r2SCAN gives an O vacancy near the interface of SiO2 on the polar faces of Al0.25Ga0.75N (1.4 Å into amorphous SiO2 from interface 1 (metal-polar Al0.25Ga0.75N(0001)/SiO2), site bonded to 1 Ga and 2 Si) (remark: one site in one model; shallow levels aren't counted; includes a wider rearrangement of the stack; the carrier is trapped on other atoms nearby) a stable charge state at the VBM of Al0.25Ga0.75N of 2 e and a most stable defect charge when the Fermi energy is at the bottom of the Al0.25Ga0.75N conduction band of -2 e.